| Compound | Symmetry | Method | Remark | Result |
|---|---|---|---|---|
| CaYCuZn | P4mm, tetragonal | r²SCAN | metallic, and in good metals electrons carry most of the heat | bulk over shear modulus 1.75; longitudinal sound speed 4.30 km/s; transverse sound speed 2.45 km/s; mean sound speed 2.72 km/s; Debye temperature 287 K; minimum lattice thermal conductivity 0.64 W/(m K) |
| La2Rh2Cd | P4/mbm | r²SCAN | - | unscreened plasma energy of free electrons 2.69 eV; least unscreened plasma energy over polarisations 2.49 eV; lowest plasmon 11.16 eV; plasmonic quality −ε1/ε2 at 633 nm 0.11; sunlight absorbed by an opaque piece 41 %; daylight through a 10 nm film 21 % |
| YRh7 | Fm-3m | r²SCAN | - | states at the Fermi level 0.87 per eV per atom |
| LaNiPdGa | R3m | r²SCAN | - | volume 19.5 Å³/atom |